Computed values

Formula  Symmetry  Case  experiment  Functional  Remark  Result
gallium sesquioxide (Ga2O3)  P63/mmc, #194  -  Ga2O3 (monoclinic, C2/m): band gap = 4.9 eV  HSE06  -  computed widest band gap in the vicinity of the Fermi level 3.942 eV; computed energy gap between occupied and unoccupied states 3.942 eV
zinc selenite (ZnSeO3)  Pnma, #62  substitutional P on the O site (1-fold site), 8.33% P  -  r2SCAN  -  total magnetic moment per cell 1 μ_B; largest local spin magnetic moment μ_spin 0.418 μ_B
DyAgCu4  F-43m, #216  -  -  PBEsol  doubtful  density of electronic states g(E) within roughly 0.4 eV on either side of the Fermi level 1.194 states/eV per atom; spin polarization near EF -60.34 %
NiAg2Al4  I4mm  (100) surface, 4.3 Å film  -  HSEsol  -  density of electronic states g(E) within roughly 0.2 eV on either side of the Fermi level 0.318 states/eV per atom